First-principles data

Compound & System & Functional & Remark & Result \\
\hline
cesium interstitial in amorphous Si3N4 & net charge +1, mean of the cells & r²SCAN & a learned potential made the glass; the guest binds to a flaw of the glass in some cells & atoms-in-molecules charge of Cs in the pre-migration state 0.76 e; total magnetization at the starting point of the migration path 0 μ_B; Cs nearest-neighbor distance before migration 2.68 Å; lattice strain energy of the amorphous network before the migration jump 0.70 eV \\
F-covered Si(110) with one adatom bound to each topmost Si & etch step (*Si)SiF3 + HF(g) → *SiH + SiF4(g) (HF breaking the last Si-Si back bond; once the site has reacted with 2 F2), 1.25 nm² surface cell & RPBE//r²SCAN+rVV10 & not checked against measurements & reactant adsorption energy (negative if bound) 0.05 eV \\